DFT results

Compound; Symmetry; System; Functional; V/N [Å^3/atom]
In3Al2AsSb4; R3m; -1% isotropic strain within the (0001) plane; DFT-r2SCAN; 31.0